| formula | method | remark | log10 of the site-normalized backward rate constant in s⁻¹ at unit coverages, 300 °C |
|---|---|---|---|
| Zn(C$_{2}$H$_{5}$)$_{2}$F* → Zn(C$_{2}$H$_{5}$)$_{2}$* + F* on Mo(110) | harmonic transition-state theory on RPBE//rev-vdW-DF2 | the path may not begin at the reactant's pose; no saddle was found on the path | 10.0 |
| Ti(CH$_{3}$)Br$_{3}$* decomposition to TiBr$_{3}$* + CH$_{3}$* on an Al-terminated γ-TiAl(110) slab | harmonic transition-state theory on RPBE//rev-vdW-DF2 | may include the slab's own magnetism | 7.5 |